DFT results

BaGaPO (space group P3m1)
functional: r2SCAN
rms displacement at 298 K (Ba, c): 0.138 Å
rms displacement at 298 K (Ba, perpendicular to c): 0.100 Å
rms displacement at 298 K (Ga, c): 0.090 Å
rms displacement at 298 K (Ga, perpendicular to c): 0.096 Å
rms displacement at 298 K (P, c): 0.104 Å
rms displacement at 298 K (P, perpendicular to c): 0.087 Å

Ca2CoNbO6 (space group P21/c)
functional: r2SCAN+U
rms displacement at 298 K (Ca, a): 0.080 Å
rms displacement at 298 K (Ca, b): 0.082 Å
rms displacement at 298 K (Ca, c): 0.080 Å
rms displacement at 298 K (Co, a): 0.049 Å
rms displacement at 298 K (Co, b): 0.049 Å
rms displacement at 298 K (Co, c): 0.049 Å

DyBi2O4Br (space group P4/mmm)
functional: r2SCAN
rms displacement at 298 K (Br, c): 0.129 Å
rms displacement at 298 K (Br, perpendicular to c): 0.117 Å

NaGeO(AsO4) (space group C2/c)
functional: r2SCAN
rms displacement at 298 K (Na, a): 0.112 Å
rms displacement at 298 K (Na, b): 0.085 Å
rms displacement at 298 K (Na, c): 0.133 Å
rms displacement at 298 K (Ge, a): 0.067 Å
rms displacement at 298 K (Ge, b): 0.062 Å
rms displacement at 298 K (Ge, c): 0.053 Å

PbBi2Po2S2 (space group R-3m)
functional: r2SCAN+rVV10
rms displacement at 298 K (S, c): 0.111 Å
rms displacement at 298 K (S, perpendicular to c): 0.114 Å

Zr(AsO4)F (space group C2/m)
functional: r2SCAN
rms displacement at 298 K (O, a): 0.090 Å
rms displacement at 298 K (O, b): 0.109 Å
rms displacement at 298 K (O, c): 0.085 Å
rms displacement at 298 K (F, a): 0.081 Å
rms displacement at 298 K (F, b): 0.144 Å
rms displacement at 298 K (F, c): 0.083 Å

Ba3CrHf2O9 (space group C2/m)
functional: r2SCAN+U
rms displacement at 298 K (Ba, a): 0.072 Å
rms displacement at 298 K (Ba, b): 0.072 Å
rms displacement at 298 K (Ba, c): 0.073 Å
rms displacement at 298 K (Cr, a): 0.055 Å
rms displacement at 298 K (Cr, b): 0.057 Å
rms displacement at 298 K (Cr, c): 0.057 Å

melilite-type dibarium magnesium disilicate
functional: r2SCAN
rms displacement at 298 K (O, c): 0.089 Å
rms displacement at 298 K (O, perpendicular to c): 0.096 Å

InBS2 (space group R-3m)
functional: r2SCAN
rms displacement at 298 K (In, c): 0.232 Å
rms displacement at 298 K (In, perpendicular to c): 0.175 Å
rms displacement at 298 K (B, c): 0.129 Å
rms displacement at 298 K (B, perpendicular to c): 0.114 Å
rms displacement at 298 K (S, c): 0.134 Å
rms displacement at 298 K (S, perpendicular to c): 0.121 Å

Mg4In2N (space group I41/amd)
functional: r2SCAN
rms displacement at 298 K (Mg, c): 0.100 Å
rms displacement at 298 K (Mg, perpendicular to c): 0.103 Å
rms displacement at 298 K (In, c): 0.089 Å
rms displacement at 298 K (In, perpendicular to c): 0.090 Å
rms displacement at 298 K (N, c): 0.081 Å
rms displacement at 298 K (N, perpendicular to c): 0.083 Å

SrIn2Se2S2 (space group Cccm)
functional: r2SCAN+rVV10
rms displacement at 298 K (Se, a): 0.109 Å
rms displacement at 298 K (Se, b): 0.128 Å
rms displacement at 298 K (Se, c): 0.102 Å
rms displacement at 298 K (S, a): 0.108 Å
rms displacement at 298 K (S, b): 0.111 Å
rms displacement at 298 K (S, c): 0.117 Å

Sr3MnTi2O9 (space group P-3m1)
functional: r2SCAN+U
rms displacement at 298 K (Sr, c): 0.077 Å
rms displacement at 298 K (Sr, perpendicular to c): 0.077 Å
rms displacement at 298 K (Mn, c): 0.050 Å
rms displacement at 298 K (Mn, perpendicular to c): 0.049 Å
rms displacement at 298 K (Ti, c): 0.058 Å
rms displacement at 298 K (Ti, perpendicular to c): 0.058 Å